DFT results

ZnBeO2 (I-42d)
functional: DFT-HSE06
heat of formation: -2.15 eV atom⁻¹

MnCoGe$_{4}$ (I4/m)
functional: DFT-r2SCAN
maximum local magnetic moment: 3.58 μB
saturation magnetization: 0.12 T
spin polarization ratio at the Fermi energy (absolute value): 34 %
energy of the lowest non-ferromagnetic order relative to the ferromagnetic state: -67 meV per magnetic atom

Mn2Sc2O7 (Fd-3m), (110) surface
functional: DFT-r2SCAN
r2SCAN molecular adsorption energy of H$_{2}$: -0.15 eV

Na$_{6}$MgTi$_{3}$Si$_{2}$O$_{8}$(PO$_{4}$)$_{4}$ (P1)
functional: DFT-r2SCAN
theoretical band gap E$_{g}$: 3.09 eV

mullite-type Al$_{5}$O$_{6}$(BO$_{3}$), (0 1 0)-oriented surface
functional: r2SCAN+rVV10
remark: a learned potential puts a cut that couldn't be used 0.18 J/m² lower
E$_{vac}$ − E$_{CBM}$ (semilocal DFT): 3.28 eV
depth of the valence band maximum below the vacuum level in semilocal DFT: 8.76 eV

BaIrAs (P213)
functional: DFT-r2SCAN
heat of formation: -0.92 eV atom⁻¹

Ce$_{2}$Cu$_{2}$As$_{3}$O (P4/nmm)
functional: DFT-r2SCAN
average volume per atom: 18.1 Å³ per atom

PdSi$_{15}$C$_{16}$ (I$\bar{4}$2m)
functional: DFT-r2SCAN
maximum local magnetic moment: 0.38 μB
saturation magnetization: 0.00 T
energy of the lowest non-ferromagnetic order relative to the ferromagnetic state: -16 meV per magnetic atom

CNSOF$_{5}$ (P$\bar{1}$)
functional: r2SCAN+rVV10
total magnetic moment per atom: 0.00 μ_B/atom

Hf$_{3}$Mn$_{2}$Ga$_{6}$ (Pmmn)
functional: DFT-r2SCAN
theoretical band gap E$_{g}$: 0.00 eV

Zr3GaC (Cmcm)
functional: DFT-PBEsol
D$_{calc}$: 6.82 g cm⁻³
decomposition energy ΔE$_{d}$ (compound minus competing phases): -22 meV/atom
DOS at E$_{F}$: 0.78 per eV per atom

ErZnAsO (P4/nmm)
functional: DFT-r2SCAN
D$_{calc}$: 7.99 g cm⁻³
decomposition energy ΔE$_{d}$ (compound minus competing phases): -15 meV/atom